Relaxed structures from a DFT study of an ordered monolayer of the phosphonic acid C18H39O3P (R-PO(OH)2 → RPO3H* + ½ H2, R = octadecyl) on bare W(110)

They can include metastable forms, forms that only their symmetry keeps from distorting, and reference structures, such as a clean host or a free molecule. Many lattices were held, and may come from another functional. Learned potentials proposed many of the starting structures, and made any amorphous part.

A slab (18 C, 38 H, 3 O, 1 P and 12 W atoms), relaxed in rev-vdW-DF2 with the first 6 atoms held:
72
Lattice="0.9126 5.1624 0 -3.6504 2.5812 0 0 0 54" pbc="T T F"
W -1.825 1.291 1
W -2.738 3.872 1
W 0 3.872 1
W 0 0 3.235
W -0.913 2.581 3.235
W -1.825 5.162 3.235
W -2.74 3.87 5.492
W 0.001 3.873 5.476
W -0.914 6.452 5.487
W -3.642 2.586 7.725
W -0.911 2.591 7.679
W -1.829 5.16 7.666
O -0.781 2.626 9.918
O -3.603 2.762 9.893
O -1.954 4.838 10.023
H -1.24 4.109 10.11
P 0.248 1.606 10.401
C -3.371 4.124 12.206
H -0.025 4.931 12.361
H -2.412 3.647 12.482
H 0.326 2.583 12.58
H -0.933 6.427 12.586
C -0.887 0.769 12.83
C -0.722 0.622 14.345
H -0.999 3.986 14.498
H -3.393 2.727 14.552
H -0.671 1.624 14.816
H -1.891 5.467 14.866
C -0.913 4.965 15.011
C -0.672 4.727 16.503
H -1.879 2.936 16.628
H 0.304 4.22 16.636
H -0.577 5.7 17.023
H -2.741 4.414 17.068
C -1.767 3.895 17.172
C -1.498 3.607 18.65
H -0.526 3.084 18.749
H -1.806 6.984 18.752
H 0.088 0.718 19.229
H -1.381 4.562 19.198
C -2.592 2.77 19.313
C -2.312 2.452 20.783
H -1.342 1.922 20.866
H -2.626 5.832 20.872
H -2.185 3.398 21.346
H 0.188 4.726 21.364
C -2.494 6.774 21.441
C -2.212 6.444 22.907
H 0.208 2.082 22.989
H -1.243 5.912 22.984
H -2.994 2.223 23.477
H -0.623 3.557 23.493
C 0.344 3.021 23.563
C -3.019 5.264 25.026
H -0.599 0.902 25.112
H -2.05 4.73 25.096
H -1.428 2.376 25.619
H -2.883 6.203 25.599
C -0.46 1.84 25.686
C -0.165 1.503 27.147
H -2.847 3.55 27.211
H -0.484 4.886 27.243
H -0.025 2.442 27.717
C -0.342 5.825 27.814
H -1.309 6.361 27.751
C -0.044 5.488 29.276
H -2.726 7.537 29.336
H -1.293 3.701 29.385
H -0.818 1.263 29.846
C -1.139 4.647 29.93
H -2.103 5.183 29.932
H -0.892 4.397 30.974

A slab (18 C, 38 H, 3 O, 1 P and 12 W atoms), relaxed in rev-vdW-DF2 with the first 6 atoms held:
72
Lattice="0.9126 5.1624 0 -3.6504 2.5812 0 0 0 54" pbc="T T F"
W -1.825 1.291 1
W -2.738 3.872 1
W 0 3.872 1
W 0 0 3.235
W -0.913 2.581 3.235
W -1.825 5.162 3.235
W -1.821 1.294 5.494
W -2.742 3.869 5.493
W -0.001 3.87 5.456
W -1.828 5.163 7.583
W 0.889 5.15 7.73
W -0.893 2.597 7.757
O -1.023 2.77 9.874
O -2.665 7.633 9.886
H -0.346 5.485 10.59
P -2.248 2.28 10.656
O -1.151 5.919 11.056
H -2.679 4.234 11.837
C -2.44 3.212 12.179
H -0.323 3.497 12.535
H -3.336 2.821 12.695
C -1.229 3.247 13.116
H -1.058 2.247 13.555
H -1.57 5.275 13.751
C -1.431 4.284 14.224
H 0.669 4.546 14.704
H -2.375 4.067 14.76
C -0.286 4.359 15.234
H -0.163 3.377 15.732
H -1.534 1.262 15.784
C -0.502 5.445 16.289
H -2.978 3.144 16.804
H -1.462 5.261 16.81
C -0.291 0.38 17.32
H 0.739 4.566 17.83
H -0.634 2.45 17.851
C -0.523 1.473 18.362
H -1.491 1.293 18.871
H -2.094 4.337 18.899
C -3.062 4.155 19.405
H -2.951 3.18 19.918
H 0.234 3.644 19.931
C 0.347 2.669 20.444
H -0.622 2.486 20.95
H -1.226 5.538 20.984
C -2.195 5.355 21.491
H -2.083 4.38 22.004
H -2.562 7.423 22.014
C -2.44 6.449 22.528
H 0.245 3.679 23.038
H -1.279 1.606 23.061
C -1.328 6.565 23.57
H -2.636 3.462 24.11
H -1.197 5.588 24.077
C -2.5 2.486 24.617
H -2.549 7.442 25.127
H -0.426 2.807 25.152
C -1.39 2.608 25.661
H -1.261 1.634 26.172
H -1.759 4.674 26.184
C -1.652 3.699 26.699
H -2.627 3.513 27.189
H 0.419 3.972 27.274
C -0.561 3.809 27.765
H -0.908 5.888 28.237
H -0.471 2.844 28.301
C -0.814 4.928 28.777
H -1.791 4.762 29.265
H -3.299 2.65 29.382
C 0.278 5.043 29.841
H 0.36 4.113 30.428
H -0.842 0.703 30.543

A slab (18 C, 38 H, 3 O, 1 P and 12 W atoms), relaxed in rev-vdW-DF2 with the first 6 atoms held:
72
Lattice="0.9126 5.1624 0 -3.6504 2.5812 0 0 0 54" pbc="T T F"
W -1.825 1.291 1
W -2.738 3.872 1
W 0 3.872 1
W 0 0 3.235
W -0.913 2.581 3.235
W -1.825 5.162 3.235
W -2.739 3.871 5.487
W 0.002 3.876 5.478
W -0.916 6.447 5.481
W -0.91 2.581 7.629
W -3.646 2.589 7.73
W -1.829 5.158 7.709
O -3.429 2.706 9.9
O -0.918 2.672 9.926
O -2.05 4.976 9.963
H 0.04 2.969 10.097
P -2.22 3.5 10.384
C -2.183 3.411 12.187
H -0.026 3.675 12.318
H -2.246 2.335 12.431
H -3.109 3.877 12.57
H -0.95 5.133 12.658
C -0.94 4.04 12.827
C -0.844 3.723 14.32
H -2.344 6.503 14.446
H -0.866 2.623 14.455
H -1.744 4.104 14.841
H 0.423 5.385 14.899
C 0.411 4.28 14.991
C 0.528 3.886 16.463
H -3.146 5.362 16.545
H -1.881 1.486 16.579
H -0.363 4.245 17.014
H -2.754 2.938 17.08
C -1.859 6.994 17.141
C -1.733 6.563 18.602
H -0.49 1.575 18.715
H -1.755 5.456 18.66
H -1.359 3.023 19.233
H -2.621 6.909 19.167
C -1.378 1.916 19.283
C -1.249 1.473 20.74
H -0.357 5.528 20.79
H -2.744 4.227 20.851
H -2.135 1.814 21.309
C 0.02 1.985 21.422
H 0.039 3.092 21.375
C 0.15 1.537 22.877
H -3.52 3.01 22.923
H -1.345 4.291 22.992
H -0.738 1.875 23.446
H -2.214 5.736 23.518
C -2.234 4.629 23.561
C -2.108 4.177 25.016
H -2.125 3.069 25.059
H 0.047 4.355 25.143
H -2.999 4.511 25.583
C -0.845 4.69 25.707
H -0.828 5.798 25.666
H -0.735 3.129 27.202
C -0.727 4.237 27.162
H -2.225 7.013 27.306
H -1.625 4.563 27.721
H -0.379 0.704 27.825
C 0.526 4.758 27.865
C 0.643 4.303 29.32
H -2.998 5.778 29.354
H -1.757 1.959 29.486
H -0.261 4.614 29.875
C -2.674 2.268 30.015
H -2.684 3.371 30.037
H -2.598 1.914 31.055

A slab (36 C, 76 H, 6 O, 2 P and 28 W atoms), relaxed in rev-vdW-DF2 with the first 14 atoms held:
148
Lattice="4.563 10.3248 0 -3.6504 2.5812 0 0 0 54" pbc="T T F"
W -1.825 1.291 1
W -2.738 3.872 1
W 0 3.872 1
W -0.913 6.453 1
W 1.825 6.453 1
W 0.913 9.034 1
W 3.65 9.034 1
W 0 0 3.235
W -0.913 2.581 3.235
W -1.825 5.162 3.235
W 0.913 5.162 3.235
W 0 7.744 3.235
W 2.738 7.744 3.235
W 1.825 10.325 3.235
W -1.826 1.291 5.503
W -2.737 3.868 5.463
W 0 3.871 5.486
W -0.911 6.455 5.503
W 1.825 6.455 5.497
W 0.912 9.037 5.461
W 3.653 9.038 5.507
W -0.908 2.59 7.608
W 2.736 7.746 7.617
W -1.833 5.149 7.683
W 0.903 5.151 7.698
W 0.01 7.746 7.742
W 1.795 10.311 7.714
W -3.624 2.615 7.772
O -0.146 0.125 9.91
O 0.93 5.018 9.913
O -0.149 7.648 9.899
O 1.854 10.277 9.881
O -1.532 5.409 10.107
H -0.588 5.01 10.159
P -1.415 6.996 10.446
H 0.472 10.518 10.436
P 3.165 9.891 10.591
O 3.205 8.312 10.717
H -2.136 2.217 11.767
H -0.407 2.052 12.08
H 1.775 6.642 12.158
C -1.401 7.108 12.245
C 3.06 10.517 12.277
C -1.403 1.716 12.426
H -0.177 8.877 12.404
H 1.285 4.121 12.601
H -0.608 6.439 12.628
C 2.462 5.973 12.708
H 2.098 10.15 12.681
H 3.852 10.018 12.864
H -2.282 4.151 13.554
C -1.629 2.11 13.888
H -0.554 3.992 13.888
H 1.727 8.249 14.01
C -1.551 3.607 14.182
C 2.282 6.176 14.211
H 1.942 12.059 14.213
H 3.452 7.991 14.287
H -0.897 1.578 14.526
H 1.277 5.824 14.518
C 2.445 7.645 14.598
H -0.644 8.135 14.771
H 1.214 3.389 15.405
C -1.798 3.916 15.66
H -0.708 5.783 15.721
H 1.664 10.004 15.805
H -2.797 3.533 15.95
C -1.707 5.399 16.012
C 2.247 7.938 16.083
H 3.391 9.776 16.102
H -1.073 3.349 16.276
H 1.246 7.584 16.398
C 2.386 9.424 16.413
H 2.975 7.356 16.681
H 1.095 5.164 17.249
C -1.942 5.684 17.495
H -0.83 7.537 17.558
H 1.58 11.806 17.601
H 0.706 2.729 17.786
H -1.257 1.263 17.911
C 1.819 4.584 17.853
C 2.173 9.744 17.891
H -1.219 5.103 18.1
H 1.171 9.387 18.202
C 2.301 11.231 18.215
H 2.897 9.17 18.502
H 0.995 6.94 19.083
C 1.592 4.874 19.336
H -3.087 3.282 19.417
H 2.72 6.72 19.393
H 0.588 4.51 19.633
H -1.362 3.067 19.736
C 1.715 6.356 19.689
C 2.076 11.544 19.693
H -1.337 6.872 19.941
C -2.368 2.704 20.03
H 1.072 11.181 19.994
H 2.797 10.969 20.305
H 0.905 8.72 20.918
C 1.488 6.65 21.171
H 2.627 8.489 21.237
H 0.452 2.488 21.251
C -2.604 3.003 21.509
H 0.482 6.292 21.466
C 1.619 8.131 21.526
H -1.476 4.847 21.577
H -3.609 2.639 21.8
H 2.205 6.062 21.776
C -2.484 4.484 21.862
H -1.888 2.421 22.121
H 0.815 10.495 22.772
C 1.385 8.418 23.008
H 0.356 4.265 23.103
H 2.535 10.25 23.094
C 0.926 2.189 23.343
H 0.375 8.064 23.295
H -1.576 6.601 23.437
C 1.523 9.895 23.376
H -0.086 1.833 23.624
H 2.094 7.821 23.614
C 1.06 3.665 23.712
H -2.018 4.174 23.952
H 0.751 12.256 24.647
C 1.287 10.168 24.861
H -2.099 1.654 24.981
H 0.275 6.026 24.976
H 0.271 9.824 25.138
C 0.813 3.939 25.195
H 1.986 5.751 25.319
C 1.444 11.636 25.25
H -0.205 3.593 25.464
H 1.985 9.553 25.461
C 0.966 5.408 25.584
H -2.143 5.907 25.802
H -0.2 1.114 26.538
C 1.197 11.901 26.736
H -2.144 3.374 26.92
H 0.238 7.797 26.868
H 3.822 8.995 26.995
C -3.178 3.043 27.12
C 0.712 5.675 27.068
H 1.943 7.466 27.246
H -0.315 5.356 27.325
H 1.876 11.267 27.336
C 0.908 7.142 27.449
H 1.387 5.04 27.671
H 0.268 0.634 28.188
H 0.707 7.318 28.517

A slab (36 C, 76 H, 6 O, 2 P and 28 W atoms), relaxed in rev-vdW-DF2 with the first 14 atoms held:
148
Lattice="4.563 10.3248 0 -3.6504 2.5812 0 0 0 54" pbc="T T F"
W -1.825 1.291 1
W -2.738 3.872 1
W 0 3.872 1
W -0.913 6.453 1
W 1.825 6.453 1
W 0.913 9.034 1
W 3.65 9.034 1
W 0 0 3.235
W -0.913 2.581 3.235
W -1.825 5.162 3.235
W 0.913 5.162 3.235
W 0 7.744 3.235
W 2.738 7.744 3.235
W 1.825 10.325 3.235
W -1.822 1.296 5.506
W -2.74 3.87 5.507
W 0 3.87 5.461
W -0.911 6.451 5.492
W 1.824 6.452 5.501
W 0.914 9.036 5.478
W 3.651 9.041 5.462
W -1.821 5.166 7.604
W 1.823 10.314 7.6
W -0.875 2.602 7.746
W 0.901 5.159 7.749
W 0.015 7.758 7.689
W 2.748 7.756 7.67
W 4.532 10.29 7.763
O -0.98 2.652 9.924
O 1.081 5.265 9.904
O 0.004 7.896 9.887
O 1.024 12.631 9.864
O 2.456 7.495 10.136
H 1.503 7.881 10.162
P 2.354 5.905 10.449
H 0.34 2.132 10.677
P -2.324 2.764 10.679
O -2.56 4.245 11.188
H 2.697 11.056 11.716
H -0.852 6.172 11.972
C -2.167 1.714 12.129
C 2.385 5.708 12.239
H 1.123 3.963 12.33
H 3.927 9.064 12.33
C -1.493 6.815 12.603
H -0.282 8.654 12.589
H -1.314 2.081 12.729
H 1.614 6.361 12.688
C 1.134 11.896 12.983
H 1.499 9.843 13.539
H 0.898 12.861 13.467
H -0.853 4.397 13.742
C 1.301 10.809 14.045
H -2.538 4.761 14.113
C -1.245 6.495 14.075
H -0.2 6.752 14.343
C -1.498 5.021 14.393
H 2.833 7.914 14.367
H 1.762 4.55 14.716
H 2.204 11.017 14.65
C 0.096 10.66 14.971
H 0.453 8.578 15.423
H -0.887 2.556 15.487
H 3.578 9.029 15.515
H -2.564 2.939 15.91
C -1.25 4.657 15.855
C 0.257 9.518 15.972
H -0.204 4.906 16.124
C -1.511 3.181 16.158
H 1.799 6.544 16.27
H -1.89 5.284 16.507
H 1.158 9.695 16.589
C 2.699 6.741 16.886
H -0.958 0.681 17.227
H -0.555 7.247 17.345
H 2.489 7.683 17.429
C -1.229 2.796 17.61
H 1.962 11.453 17.713
H -0.168 3.008 17.846
C -1.531 1.33 17.92
C -0.76 8.188 17.89
H 0.788 5.212 18.232
H -1.825 3.443 18.284
H 0.149 8.386 18.493
C 1.701 5.406 18.827
H 3.591 9.141 18.978
H -1.577 5.901 19.274
C -1.212 0.934 19.362
H 1.506 6.346 19.377
H 1.961 9.604 19.489
H -0.141 1.131 19.567
C 3.036 9.796 19.679
C -1.741 6.849 19.825
H -1.777 1.588 20.055
H -0.183 3.903 20.245
H -0.806 7.028 20.392
H -0.093 9.854 20.736
C 0.753 4.092 20.806
C 3.375 9.398 21.116
H -2.489 4.599 21.267
H 1.951 7.778 21.28
H 0.804 12.153 21.298
H 0.587 5.043 21.35
C 3.034 7.945 21.446
C 0.98 2.965 21.812
H 2.84 10.069 21.818
H -1.11 2.577 22.21
H -1.743 5.746 22.381
H -0.106 7.998 22.505
C -0.183 2.773 22.784
C -0.26 10.126 22.879
H 0.824 10.285 23.045
H 1.949 5.942 23.061
H 0.248 0.703 23.239
C -0.615 8.678 23.218
H -0.366 3.72 23.33
H 2.873 8.223 23.586
C 0.04 1.642 23.786
H 2.509 11.551 24.134
H -0.112 6.147 24.292
H -2.698 4.432 24.378
C -0.249 8.278 24.647
C -1.142 1.429 24.73
H -1.707 6.688 24.832
H 0.838 8.423 24.802
C -0.621 6.836 24.995
H 3.797 9.671 25.174
H -1.348 2.367 25.28
H -0.75 8.966 25.357
C 3.633 10.616 25.728
H -0.102 4.296 26.082
H 1.526 10.338 26.142
H 0.004 0.47 26.297
C -0.266 6.444 26.43
H 0.815 6.612 26.594
H -1.702 4.816 26.662
C 2.473 10.439 26.707
C -0.618 4.995 26.763
H 2.714 8.317 27.02
H -0.788 7.122 27.131
H 2.364 11.36 27.313
C 2.64 9.236 27.634
H -0.33 4.732 27.793
H 0.532 8.998 28.147
H 3.606 9.318 28.165
C 1.508 9.088 28.649
H 1.645 8.196 29.281
H 1.458 9.965 29.315

A slab (36 C, 76 H, 6 O, 2 P and 28 W atoms), relaxed in rev-vdW-DF2 with the first 14 atoms held:
148
Lattice="4.563 10.3248 0 -3.6504 2.5812 0 0 0 54" pbc="T T F"
W -1.825 1.291 1
W -2.738 3.872 1
W 0 3.872 1
W -0.913 6.453 1
W 1.825 6.453 1
W 0.913 9.034 1
W 3.65 9.034 1
W 0 0 3.235
W -0.913 2.581 3.235
W -1.825 5.162 3.235
W 0.913 5.162 3.235
W 0 7.744 3.235
W 2.738 7.744 3.235
W 1.825 10.325 3.235
W -2.731 3.871 5.461
W 0.004 3.877 5.501
W -0.917 6.451 5.504
W 1.82 6.459 5.466
W 0.916 9.04 5.51
W 3.643 9.028 5.507
W 2.74 11.611 5.464
W 0.008 0.018 7.602
W -0.941 2.562 7.605
W -0.002 7.74 7.602
W 0.916 5.192 7.743
W -1.849 5.114 7.754
W 2.714 7.724 7.772
W 1.869 10.355 7.77
O -2.154 5.156 9.834
O 0.987 5.109 9.917
O 2.861 7.548 9.889
O 1.762 10.455 9.92
P 1.488 3.857 10.677
H 0.002 6.151 10.707
H 3.114 9.961 10.686
P 0.428 10.584 10.704
O -0.695 6.681 11.232
O 3.874 9.503 11.185
H -0.642 3.679 11.543
H 0.95 8.588 11.763
C 0.346 3.635 12.044
H 0.56 1.479 12.154
C 0.654 9.572 12.169
H 2.207 6.576 12.513
H 0.404 4.524 12.698
H 1.532 9.974 12.709
C 0.461 2.335 12.845
H -1.67 2.078 13.076
C -0.544 9.404 13.107
H -2.278 4.937 13.47
H -0.054 7.361 13.548
H 2.891 7.773 13.629
C -0.775 2.133 13.727
H 3.98 10.32 13.971
C -0.28 8.282 14.116
H -0.92 3.028 14.366
H 1.273 5.319 14.49
C -0.706 0.89 14.611
H 0.632 8.516 14.699
H 1.718 10.972 14.884
C 2.211 5.422 15.07
H 0.201 0.942 15.244
H -1.046 5.885 15.226
C 2.63 11.045 15.509
H 2.052 6.291 15.738
H 2.846 8.915 15.817
C -1.229 6.74 15.906
H -2.066 1.634 16.122
H 0.325 3.73 16.218
C 2.718 9.83 16.43
H -0.306 6.844 16.509
H 0.586 9.582 16.737
C 1.247 3.826 16.824
H -2.019 4.28 16.96
H 3.634 9.905 17.047
C 1.507 9.655 17.347
H 1.065 4.676 17.511
C -2.203 5.132 17.644
H 1.776 7.529 17.624
H -0.651 2.114 17.937
H 1.381 10.563 17.969
H -1.285 5.229 18.256
C 1.616 8.428 18.252
H -0.511 8.12 18.521
C 0.263 2.225 18.553
H -3.002 2.682 18.736
H 2.523 8.515 18.881
C 0.399 8.199 19.147
H 0.07 3.087 19.222
C -3.191 3.549 19.4
H 0.703 6.071 19.367
H 2.919 10.878 19.691
H 0.241 9.086 19.793
H -2.277 3.659 20.016
C 0.529 6.95 20.018
C -0.731 0.662 20.308
H -1.591 6.591 20.279
H 0.555 11.445 20.511
H 1.434 7.036 20.65
C -0.684 6.681 20.908
H -0.92 1.533 20.968
H -0.351 4.553 21.108
C 4.014 9.737 21.168
H 1.905 9.342 21.443
H -0.862 7.556 21.564
C -0.531 5.426 21.767
H 1.273 12.427 21.79
H 1.005 2.465 22.04
C 2.814 9.441 22.067
H 3.162 7.314 22.265
H 0.378 5.518 22.392
C -1.735 5.143 22.664
H 2.629 10.312 22.726
H -1.393 3.015 22.865
C 2.982 8.187 22.924
H 0.868 7.812 23.205
H -1.915 6.016 23.321
C -1.57 3.889 23.523
H 0.242 10.866 23.545
H -0.033 0.936 23.807
C 1.781 7.903 23.825
H 2.097 5.771 24.017
H -0.658 3.986 24.142
C -2.77 3.609 24.427
H 1.607 8.774 24.486
H 2.118 11.803 24.629
C 1.944 6.646 24.68
H -0.171 6.31 25.006
H 0.707 1.902 25.085
C -2.613 2.354 25.286
H 2.867 6.73 25.283
C 0.758 6.377 25.606
H 3.488 9.744 25.565
H 1.066 4.245 25.763
H -1.7 2.444 25.906
C 0.746 12.413 26.19
H 0.618 7.245 26.281
C 0.916 5.107 26.442
H 1.066 10.265 26.433
H -0.333 0.387 26.839
H -1.21 4.745 26.789
H 1.842 5.179 27.042
C 0.898 11.162 27.055
C -0.273 4.833 27.364
H 3.649 8.4 27.668
H 1.758 11.252 27.739
H -0.137 3.898 27.932
H -0.407 5.65 28.092

A slab (36 C, 76 H, 6 O, 2 P and 28 W atoms), relaxed in rev-vdW-DF2 with the first 14 atoms held:
148
Lattice="4.563 10.3248 0 -3.6504 2.5812 0 0 0 54" pbc="T T F"
W -1.825 1.291 1
W -2.738 3.872 1
W 0 3.872 1
W -0.913 6.453 1
W 1.825 6.453 1
W 0.913 9.034 1
W 3.65 9.034 1
W 0 0 3.235
W -0.913 2.581 3.235
W -1.825 5.162 3.235
W 0.913 5.162 3.235
W 0 7.744 3.235
W 2.738 7.744 3.235
W 1.825 10.325 3.235
W -2.734 3.875 5.497
W 0.003 3.874 5.49
W -0.912 6.453 5.484
W 1.828 6.457 5.506
W 0.912 9.035 5.497
W 3.647 9.033 5.452
W 2.736 11.611 5.475
W 1.821 10.327 7.603
W -0.907 2.561 7.697
W -1.833 5.144 7.737
W 0.915 5.166 7.671
W -0.011 7.735 7.69
W 4.542 10.312 7.662
W 2.748 7.773 7.77
O -0.946 2.541 9.815
O -1.941 4.912 9.936
O 2.682 7.552 9.935
O -0.147 7.689 9.909
O -3.469 2.759 10.028
H 1.169 12.085 9.97
O 1.031 5.491 10.057
H 0.327 6.235 10.121
P -2.008 3.462 10.392
P 2.485 6.124 10.43
H -1.464 1.177 11.963
C -1.941 3.281 12.189
C 2.544 6.126 12.235
H 1.403 11.816 12.346
H -0.655 6.594 12.381
H -0.948 3.651 12.504
H -0.106 9.094 12.509
C -2.127 1.805 12.587
H 1.289 4.393 12.553
H 1.805 6.865 12.598
H -2.701 3.932 12.654
C -1.351 7.322 12.838
H 3.218 9.76 13.764
C -1.856 1.517 14.065
H 1.516 10.037 14.147
H -0.827 1.84 14.324
H -0.706 5.18 14.37
C -1.191 7.279 14.358
C 2.544 10.359 14.408
H 1.232 2.941 14.627
H -0.179 7.636 14.634
H -2.531 2.123 14.699
H 1.747 5.399 14.837
C -1.399 5.865 14.897
H 3.383 7.964 15.582
H 1.67 8.2 15.946
C 2.818 10.035 15.877
H 3.837 10.379 16.145
H -0.67 3.613 16.246
C 2.687 8.549 16.215
C -1.199 5.7 16.401
H 2.128 10.619 16.518
H -2.385 3.901 16.553
H -0.186 6.053 16.68
C -1.369 4.244 16.832
H -1.91 6.344 16.953
H -0.105 8.754 17.42
C 2.953 8.239 17.689
H 1.826 6.391 17.763
C 2.836 6.755 18.04
H 0.315 11.18 17.962
H -0.574 1.915 18.071
C -1.143 3.986 18.319
H 2.25 8.821 18.318
H -2.293 2.157 18.396
H -0.133 4.343 18.606
C -1.282 2.509 18.683
H -1.856 4.587 18.916
H 0.037 6.977 19.273
C -0.561 9.044 19.52
H 1.966 4.614 19.601
H 0.448 9.41 19.798
C -0.677 7.564 19.883
H 4.107 10.472 19.887
H 2.38 7.049 20.136
C -1.044 2.212 20.161
H 2.386 10.695 20.22
H -0.036 2.573 20.45
C 3.395 11.054 20.506
H -1.757 2.795 20.776
H 0.151 5.209 21.13
C -0.434 7.281 21.366
H -1.569 5.44 21.456
H 0.575 7.643 21.647
C -0.56 5.803 21.736
H 0.58 11.268 21.715
H -1.144 7.874 21.975
C 3.641 10.753 21.983
H 2.511 8.91 22.056
H 0.086 0.792 22.267
C 3.521 9.271 22.333
H 2.929 11.335 22.6
H 0.243 3.445 22.993
C -0.32 5.525 23.22
H -1.474 3.697 23.324
H 0.693 5.879 23.5
C -0.46 4.05 23.599
H 0.7 9.49 23.562
H -1.025 6.128 23.826
C 3.775 8.982 23.812
H 2.635 7.146 23.914
H 1.137 11.924 24.085
C 0 10.085 24.18
H 3.071 9.574 24.428
H 0.312 1.691 24.873
C -0.216 3.782 25.084
H -1.397 1.974 25.219
H 0.804 4.124 25.353
H 0.805 7.726 25.43
C -0.375 2.314 25.479
H -0.908 4.402 25.686
C 0.263 9.811 25.66
H -0.903 7.994 25.793
H 1.282 10.16 25.919
C 0.119 8.339 26.047
H 3.223 7.838 26.275
H -3.296 2.512 26.765
C -0.118 2.054 26.964
H 0.91 2.376 27.214
H 3.219 10.585 27.173
H 0.865 5.949 27.314
C -0.306 0.588 27.355
C 0.39 8.07 27.528
H -0.79 2.691 27.568
H -0.835 6.276 27.719
H 1.419 8.391 27.774
C 0.202 6.601 27.908
H -0.28 8.701 28.14
H -0.085 0.419 28.421
H 0.419 6.423 28.972

A slab (36 C, 76 H, 6 O, 2 P and 28 W atoms), relaxed in rev-vdW-DF2 with the first 14 atoms held:
148
Lattice="4.563 10.3248 0 -3.6504 2.5812 0 0 0 54" pbc="T T F"
W -1.825 1.291 1
W -2.738 3.872 1
W 0 3.872 1
W -0.913 6.453 1
W 1.825 6.453 1
W 0.913 9.034 1
W 3.65 9.034 1
W 0 0 3.235
W -0.913 2.581 3.235
W -1.825 5.162 3.235
W 0.913 5.162 3.235
W 0 7.744 3.235
W 2.738 7.744 3.235
W 1.825 10.325 3.235
W -1.825 1.292 5.497
W -2.737 3.869 5.458
W 0 3.87 5.486
W -0.911 6.454 5.501
W 1.825 6.455 5.498
W 0.911 9.035 5.467
W 3.652 9.037 5.504
W -0.91 2.584 7.606
W 2.736 7.748 7.641
W -1.837 5.143 7.684
W 0.904 5.147 7.695
W 0.005 7.737 7.736
W 1.797 10.313 7.693
W -3.628 2.607 7.763
O 0.928 5.007 9.917
O -0.148 7.637 9.899
O 1.829 10.258 9.867
O 4.404 10.353 9.905
H -0.593 4.988 10.142
O -1.535 5.392 10.082
H 0.389 10.38 10.316
P -1.415 6.977 10.433
O 3.088 8.17 10.447
P 3.131 9.766 10.515
H -2.108 1.976 11.795
H -0.382 1.783 12.097
H 1.792 6.587 12.227
C -1.394 7.05 12.234
C 3.063 10.257 12.248
C -1.38 1.453 12.443
H -0.153 8.805 12.417
H 1.287 4.069 12.584
H -0.61 6.36 12.599
H 2.102 9.884 12.649
C 2.491 5.897 12.736
H 3.862 9.726 12.796
H -2.216 3.889 13.571
C -1.594 1.838 13.909
H -0.489 3.702 13.895
H 1.838 8.134 14.131
C -1.49 3.336 14.198
C 2.351 6.046 14.249
H 1.971 11.804 14.238
H -0.089 10.413 14.366
H -0.865 1.295 14.542
H 1.347 5.701 14.567
C 2.554 7.496 14.684
H -0.574 7.969 14.767
H 1.31 3.14 15.421
C -1.721 3.659 15.676
H -0.611 5.518 15.721
H 1.839 9.829 15.944
H -2.722 3.29 15.977
C -1.611 5.144 16.021
C 2.389 7.751 16.179
H 3.565 9.566 16.215
H -0.998 3.088 16.29
H 1.387 7.407 16.504
C 2.559 9.227 16.535
H 3.117 7.142 16.75
H 1.22 4.918 17.277
C -1.83 5.432 17.508
H -0.703 7.276 17.569
H 1.795 11.602 17.743
H 0.817 2.485 17.807
C -1.704 6.91 17.871
H -1.04 1.04 18.032
C 2.371 9.534 18.018
H -1.107 4.843 18.105
H 1.369 9.185 18.341
C 2.518 11.018 18.348
H 3.098 8.949 18.614
H 1.147 6.684 19.127
C 1.735 4.613 19.359
H -0.776 9.033 19.412
H -2.838 3.073 19.555
H 0.732 4.254 19.663
C 1.872 6.092 19.72
C 2.313 11.331 19.828
H -1.112 2.845 19.856
H -1.193 6.601 19.953
H 1.311 10.975 20.141
C -2.117 2.49 20.162
H 3.037 10.751 20.432
H 1.094 8.455 20.963
C 1.668 6.381 21.206
H 2.818 8.214 21.26
H 0.726 2.28 21.385
H 0.663 6.028 21.515
C -2.334 2.793 21.643
C 1.812 7.861 21.563
H -1.2 4.634 21.697
H 2.389 5.787 21.801
H -3.337 2.432 21.946
C -2.206 4.274 21.991
H -1.611 2.21 22.247
H 1.035 10.231 22.809
C 1.599 8.153 23.047
H 2.758 9.981 23.116
H 0.635 4.054 23.233
H 0.591 7.804 23.348
C 1.747 9.631 23.409
C -2.436 4.562 23.473
H -1.295 6.397 23.56
H 2.313 7.554 23.646
H 0.207 1.62 23.762
C 1.344 3.458 23.84
H -1.723 3.969 24.077
H 0.99 11.999 24.679
C 1.525 9.911 24.895
H -1.858 1.397 24.996
H 0.552 5.815 25.105
H 0.51 9.57 25.182
C 1.101 3.731 25.324
C 1.688 11.381 25.277
H 2.266 5.549 25.443
H 2.226 9.296 25.492
H 0.087 3.38 25.597
C 1.248 5.201 25.711
H -1.849 5.703 25.928
H 0.056 0.863 26.569
C 1.458 11.651 26.765
H -1.884 3.127 26.928
H 0.511 7.586 27
H 0.436 11.327 27.037
C -2.914 2.794 27.143
C 0.997 5.466 27.196
H 2.218 7.263 27.376
H 2.144 11.019 27.359
H -0.028 5.14 27.455
C 1.185 6.933 27.579
H 1.677 4.834 27.797
H -3.104 2.968 28.213
H 0.985 7.105 28.648
